Computed values

## LiPt7 [Fm-3m]
GFN1-xTB (tight binding) results
longitudinal acoustic velocity (polycrystalline average): 3.394 km s⁻¹
speed of sound (shear waves, polycrystal): 1.167 km s⁻¹
θ<sub>D</sub> from the mean sound velocity: 158.0 K

## CrNNb [P4/nmm], +1.2% biaxial strain in the (001) plane
PET-OMat-S (machine-learned potential) results
strain energy: 6.035 meV per atom
mean in-plane stress (negative in compression): 6.944 GPa

## GeO<sub>8</sub>SiZr<sub>2</sub> [Pmmm]
rigid-ion Morse (force field) results
V/N: 11.0 Å³/atom

## BaHfIr<sub>6</sub>Si<sub>4</sub> [P6/mmm]
MACE-MPA-0 (machine-learned potential) results
min. optical phonon freq. at Γ (imag. as negative): -72.91 1/cm